Simulation summary

* adsorbed Cr(CO)6 on amorphous HfO2 at an OH coverage of 6.7 groups per nm², 0.84 intact molecules per nm²: r2SCAN+rVV10 (remark: one small patch, and a learned potential made the glass) sum of the net atomic Bader charges over the adsorbate -0.03 e, E_vac(after adsorption) − E_vac(before adsorption) -0.03 eV
* Cr(CO)6 on bare NiSi(010), Miller indices referred to the Pnma cell with b as the short axis, 0.89 intact molecules per nm²: r2SCAN+rVV10 (remark: the thin slab distorts; the surface is metastable, as it has a lower form; at best metastable, as a reacted form is lower in r2SCAN+rVV10) sum of the net atomic Bader charges over the adsorbate -1.79 e, ΔΦ 0.42 eV
* SiH2Cl2 on a suspended single layer of MoS2, 0.72 intact molecules per nm²: r2SCAN+rVV10 sum of the net atomic Bader charges over the adsorbate 0.00 e, E_vac(after adsorption) − E_vac(before adsorption) -0.11 eV
* CH3CH2CH/Ru(10-15): rev-vdW-DF2 Bader net charge Q_ads -0.33 e, work function change upon adsorption at one adsorbate per 1.35 nm² -0.20 eV, highest-frequency harmonic mode of the adsorbate 3007 cm⁻¹
* TiI4 adsorbed on the bare (110) facet of Mo, 0.89 intact molecules per nm²: r2SCAN+rVV10 (remark: partly dissociated, with a bond stretched by over 18%; at best metastable, as a reacted form is lower in r2SCAN+rVV10) sum of the net atomic Bader charges over the adsorbate -0.94 e, ΔΦ -0.80 eV
* α-cristobalite SiO2(101) (4.9 single silanols per nm²) with adsorbed COF2, 0.61 intact molecules per nm²: r2SCAN+rVV10 (remark: at best metastable, as a reacted form is lower in r2SCAN+rVV10) sum of the net atomic Bader charges over the adsorbate 0.00 e, E_vac(after adsorption) − E_vac(before adsorption) -0.21 eV
* CH2NCH adsorbed on Al/Co-terminated CoAl(110): rev-vdW-DF2 Bader net charge Q_ads -1.12 e, work function change upon adsorption at one adsorbate per 0.91 nm² -0.58 eV, highest-frequency harmonic mode of the adsorbate 3073 cm⁻¹
* BH3/α-Al2O3(0001) (clean surface), 0.73 intact molecules per nm²: r2SCAN+rVV10 sum of the net atomic Bader charges over the adsorbate -0.03 e, E_vac(after adsorption) − E_vac(before adsorption) 0.20 eV
* COH adsorbed on W(110): rev-vdW-DF2 Bader net charge Q_ads -0.89 e, work function change upon adsorption at one adsorbate per 1.14 nm² -0.11 eV, highest-frequency harmonic mode of the adsorbate 3551 cm⁻¹
* BHOC(CH3)(CHC(CH3)(O))(ads) on Co(0001): rev-vdW-DF2 Bader net charge Q_ads -0.84 e, work function change upon adsorption at one adsorbate per 0.85 nm² -0.87 eV, highest-frequency harmonic mode of the adsorbate 3020 cm⁻¹
* CH3CH2CH2C adsorbed on Ni(111): rev-vdW-DF2 Bader net charge Q_ads -0.29 e, work function change upon adsorption at one adsorbate per 0.85 nm² -0.70 eV, highest-frequency harmonic mode of the adsorbate 3008 cm⁻¹
* chain-C6 adsorbed on Al/Sc-terminated Al3Sc(111), chain-C6: a chain of bare carbon atoms: rev-vdW-DF2 Bader net charge Q_ads -3.95 e, work function change upon adsorption at one adsorbate per 1.16 nm² 0.27 eV, highest-frequency harmonic mode of the adsorbate 1873 cm⁻¹
* Si2Cl6 adsorbate on a clean RuAl(110) substrate, 1.00 intact molecules per nm²: r2SCAN+rVV10 (remark: at best metastable, as a reacted form is lower in r2SCAN+rVV10) sum of the net atomic Bader charges over the adsorbate -0.18 e, ΔΦ -0.88 eV
* SiCl4 adsorbed on β-Si3N4(0001) with 6.0 NH2 and 6.0 NH per nm², coverage 0.67 per nm², intact: r2SCAN+rVV10 sum of the net atomic Bader charges over the adsorbate -0.06 e, E_vac(after adsorption) − E_vac(before adsorption) 1.32 eV
* BHOC(CH3)(CHC(CH3)(O))(ads) on Rh(111): rev-vdW-DF2 Bader net charge Q_ads -0.27 e, work function change upon adsorption at one adsorbate per 1.01 nm² -0.78 eV, highest-frequency harmonic mode of the adsorbate 3039 cm⁻¹
* NH3 adsorption complex on hydroxylated rutile SnO2(110) (4.7 terminal OH/nm², 4.7 bridging OH/nm²), 0.78 intact molecules per nm²: r2SCAN+rVV10 (remark: at best metastable, as a reacted form is lower in r2SCAN+rVV10) sum of the net atomic Bader charges over the adsorbate 0.06 e, E_vac(after adsorption) − E_vac(before adsorption) -0.28 eV
* CH2C(C)CH2 adsorbed on N-terminated ε-TaN(10-11): rev-vdW-DF2 Bader net charge Q_ads -1.56 e, work function change upon adsorption at one adsorbate per 1.12 nm² 0.07 eV, highest-frequency harmonic mode of the adsorbate 3126 cm⁻¹
* SiH(ads) on Si-terminated MoSi2(112), tetragonal phase: rev-vdW-DF2 (remark: the surface itself rearranges) Bader net charge Q_ads -0.03 e, work function change upon adsorption at one adsorbate per 1.24 nm² -0.05 eV, highest-frequency harmonic mode of the adsorbate 2104 cm⁻¹
* Ir(CH2CHCH2)2(CH2CHCH)(ads) on IrAl(110) with Al/Ir termination: rev-vdW-DF2 Bader net charge Q_ads -1.19 e, work function change upon adsorption at one adsorbate per 1.79 nm² -0.78 eV, highest-frequency harmonic mode of the adsorbate 3084 cm⁻¹
* MeNH2 adsorbed on Si(100)-(2×1), with one OH and one H on each dimer, and every OH on the same side of the row, 0.85 intact molecules per nm²: r2SCAN+rVV10 sum of the net atomic Bader charges over the adsorbate 0.07 e, E_vac(after adsorption) − E_vac(before adsorption) -0.12 eV
* NO adsorbed on bare rutile TiO2(110), coverage 0.87 per nm², intact: r2SCAN+rVV10 sum of the net atomic Bader charges over the adsorbate 0.05 e, E_vac(after adsorption) − E_vac(before adsorption) -0.31 eV, absolute value of the Hirshfeld magnetic moment on the adsorbate 0.89 Bohr magnetons
* SiClI2 adsorbate on NbSi2(10-12), Si-terminated: rev-vdW-DF2 Bader net charge Q_ads -0.44 e, work function change upon adsorption at one adsorbate per 1.53 nm² 0.10 eV, highest-frequency harmonic mode of the adsorbate 475 cm⁻¹
* atomic Si adsorbed on Si-terminated NiSi2(111): rev-vdW-DF2 Bader net charge Q_ads 0.14 e, work function change upon adsorption at one adsorbate per 1.15 nm² 0.15 eV, highest-frequency harmonic mode of the adsorbate 260 cm⁻¹
* O2(ads) on Ir(111) (1.2 CH3C5H4/nm² preadsorbed), in-plane cell area 1.61 nm²: rev-vdW-DF2 Bader net charge Q_ads -0.77 e, Δφ on adsorption 0.16 eV, highest-frequency harmonic mode of the adsorbate 660 cm⁻¹